r²SCAN with semicore states gives an O atom (bonded to 2 In and 2 Zn at 1.99 to 2.50 Å) in InGaZnO<sub>4</sub> (amorphous, quench rate = 270 K/ps) (pristine, quenched model 2) (remark: such values missed their lab check; a learned potential made the glass; the sign means little, as η is near 1) a quadrupole coupling C_Q of ¹⁷O of 3.41 MHz.